Q: What does DFT-r2SCAN give for BaPr2MnS5 (I4/mcm)?
A: The maximum atomic-sphere spin moment excluding 4f moments is 3.99 μ_B.

Task: estimate the DFT-r2SCAN result for MoBe₁₂ intermetallic (I4/mmm, No. 139).
Answer: mean atomic volume 8 Å^3/atom

Q: What does r2SCAN+U give for lithium ytterbium iron fluoride (LiYbFeF₆) (P1̄, No. 2)?
A: The mean atomic volume is 12 Å^3/atom.

Task: estimate the DFT-r2SCAN result for KCd(NO₂)₃ (R3, No. 146).
Answer: band gap pressure coefficient -50.4 meV/GPa, computed volumetric deformation potential of the energy gap 1.78 eV, computed slope of the minimum direct gap vs. ln(V/V_0) 1.77 eV and modulus of hydrostatic compression 35.3 GPa

Q: What does r2SCAN+rVV10 give for rubidium copper neptunium selenide (RbCuNpSe₃) (Cmcm, No. 63)?
A: The mean atomic volume is 27 Å^3/atom.

Task: estimate the r2SCAN+rVV10 result for Ra₂TeSe₂ (I4/mmm, No. 139).
Answer: energy above hull (E_hull) 3 meV atom⁻¹, atomisation energy per atom 4.05 eV/atom, ρ 6.73 g/cm^3 and formation energy E_f calculated with spin–orbit coupling (SOC) -1.796 eV/atom

Task: estimate the DFT-r2SCAN result for Mg₂ZnAl intermetallic (Pmmm, No. 47).
Answer: real dielectric function ε_1(633 nm) -33 and ε″(633 nm) 30

Task: estimate the r2SCAN+rVV10 shifted to the HSE06 gap result for C₁₄H₈Cl₂N₂O₄ (P1̄, No. 2).
Answer: computed E_onset − E_g 0.11 eV, direct-transition absorption onset at α = 10 × 10⁴ cm⁻¹ 2.46 eV, 589 nm absorption coefficient due to k-conserving transitions 0.00 per μm and ideal solar cell efficiency η (thickness L = 0.5 μm, direct absorption) 11.8 %

Task: estimate the DFT-r2SCAN result for SrCaGaAl intermetallic (Amm2, No. 38).
Answer: abs(C_Q) for Ca 0.291 MHz, maximum calcium nuclear quadrupole resonance (NQR) frequency 0.060 MHz, electric field gradient V_zz at Ga -5.15 ×10²¹ V/m², EFG asymmetry (Ga) 0.19, abs(C_Q) for Ga 21.3 MHz and maximum gallium nuclear quadrupole resonance (NQR) frequency 10.7 MHz

Q: What does DFT-r2SCAN give for Ni3RhZn (P21/m)?
A: The mean atomic volume is 12 Å^3/atom.

Task: estimate the DFT-r2SCAN result for ScMgPdIn (F-43m).
Answer: imaginary part of the interband dielectric function at 3 eV 12 and imaginary part of the interband dielectric function at 5 eV 9.2

Task: estimate the r2SCAN+rVV10 result for BaCaBi intermetallic (P4/nmm, No. 129).
Answer: saturation magnetisation μ_0M_s 0.10 T and spin polarisation at the Fermi level 89 %

Q: What does DFT-r2SCAN give for niobium vanadium germanide (Nb₂V₃Ge) (P6₃/mmc, No. 194)?
A: The width of the energy range where the principal components of Re ε differ in sign is 0.00 eV and the average interband ε₂ between 800 and 2500 nm is 50.

Q: What does DFT-r2SCAN give for MgPt₁₂In₃ intermetallic (P4/mmm, No. 123)?
A: The number of 5d electrons per platinum atom in filled states is 9.0, the band center ε_5d − E_F of occupied Pt states is -3.16 eV, the number of 5s electrons per indium atom in filled states is 1.2, the band center ε_5s − E_F of occupied In states is -6.35 eV, the number of 5p electrons per indium atom in filled states is 2.1 and the band center ε_5p − E_F of occupied In states is -4.74 eV.

Task: estimate the DFT-r2SCAN result for Sr2Pd4CuGe3 (P-4m2).
Answer: worst-axis resistivity scaling figure of merit ρ_0 × λ 26.7 ×10⁻¹⁶ Ω m²

Task: estimate the r2SCAN+rVV10 result for BaRhAuSb2 (P4/nmm).
Answer: reflection dip wavelength λ_dip 530 nm and reflectance at the dip minimum 39 %

Q: What does DFT-r2SCAN give for Mg₂HfRh₄Sn intermetallic (P4/mmm, No. 123)?
A: The average Bader charge of Mg is 1.60 e, the average Bader charge of Hf is 1.66 e, the average Bader charge of Rh is -1.33 e and the average Bader charge of Sn is 0.46 e.

Q: What does r2SCAN+rVV10 give for CaBi3O4Br3 (I4mm)?
A: The number of 4p electrons per bromine atom in filled states is 5.5 and the occupied Br 4p band center relative to the valence band maximum is -2.08 eV.

Q: What does DFT-r2SCAN give for RbGdP₄O₁₂ (P2₁/c, No. 14)?
A: The abs(C_Q) for Gd is 320 MHz and the maximum gadolinium nuclear quadrupole resonance (NQR) frequency is 180 MHz.

Task: estimate the DFT-r2SCAN result for Ta3VRu2 (P4/mmm).
Answer: reflectivity (450 nm) 54 %, reflectivity (550 nm) 56 %, reflectivity (633 nm) 57 % and reflectivity (650 nm) 57 %

Task: estimate the DFT-r2SCAN result for strontium calcium tungsten oxide (Sr₂CaWO₆) (C2/m, No. 12).
Answer: electron effective mass for density of states calculations 1.4 m₀, N_c at room temperature 4.3e+19 cm^-3, energy separation to the next conduction band 0.60 eV, hole effective mass 3.8 m₀, m*_DOS,h 4.9 m₀ and effective density of states in the valence band at room temperature 2.7e+20 cm^-3

Q: What does r2SCAN+SOC give for zinc-blende Ge₀.₅Si₀.₅?
A: The r²SCAN bandgap including SOC is 0.72 eV.
Experimentally, Ge0.5Si0.5 (alloy, amorphous) has an optical gap of 1.45 eV (film, hydrogenated a-Si,Ge:H, about 50 at.% Ge, glow discharge, Tauc plot).

Task: estimate the r2SCAN+rVV10 result for Ti5S8 (Cm).
Answer: magnetic moment 0.0 μ_B/atom

Q: What does r2SCAN+rVV10 give for K₂Hg₃Si₂S₈ (C2, No. 5)?
A: The average volume of potassium atoms by Bader partitioning is 20.6 Å3, the average volume of mercury atoms by Bader partitioning is 24.4 Å3, the average volume of silicon atoms by Bader partitioning is 5.7 Å3 and the average volume of sulfur atoms by Bader partitioning is 30.5 Å3.

Q: What does r2SCAN+rVV10 give for PuHCl (R3̄m, No. 166)?
A: The conduction-band effective mass is 13.00 m₀.

Task: estimate the DFT-r2SCAN result for manganese gold nitride (Mn₇AuN₂) (P4/mmm, No. 123).
Answer: mean atomic volume 13 Å^3/atom

Task: estimate the r2SCAN+U+rVV10 result for copper magnesium chloride (Cu₅MgCl₁₂) (C2/m, No. 12).
Answer: energy above hull (E_hull) 13 meV atom⁻¹ and ρ 3.35 g/cm^3

Task: estimate the DFT-r2SCAN result for Sr₂MgAu₃In₄ intermetallic (P4̄m2, No. 115).
Answer: reflection dip wavelength λ_dip 740 nm and reflectance at the dip minimum 58 %

Q: What does DFT-r2SCAN give for NbPd₁₂Ga₃ intermetallic (P4/mmm, No. 123)?
A: The heat of formation is -0.5 eV/atom.

Task: estimate the r2SCAN+rVV10 result for francium thallium sulfide (FrTlS) (Pnma, No. 62).
Answer: electric field gradient V_zz at Fr 18.3 ×10²¹ V/m², EFG asymmetry (Fr) 0.93, electric field gradient V_zz at Tl -12.6 ×10²¹ V/m², EFG asymmetry (Tl) 0.26, electric field gradient V_zz at S -2.55 ×10²¹ V/m² and EFG asymmetry (S) 0.03

Task: estimate the DFT-r2SCAN result for inverse perovskite Ca₃TlN.
Answer: average Bader charge of Ca 1.35 e, average Bader charge of Tl -1.99 e and average Bader charge of N -2.07 e

Q: What does r2SCAN+rVV10 give for La₄GaAsSe₂ (P2/m, No. 10)?
A: The plasma energy is 1.91 eV, the rms Fermi velocity ⟨v_F²⟩^(1/2) is 3.77 ×10⁵ m/s, the λ × ρ_0 is 53.7 ×10⁻¹⁶ Ω m², the smallest principal plasma frequency is 1.86 eV, the maximum plasma frequency is 1.96 eV and the product of resistivity and electron mean free path along the most favourable axis is 49.0 ×10⁻¹⁶ Ω m².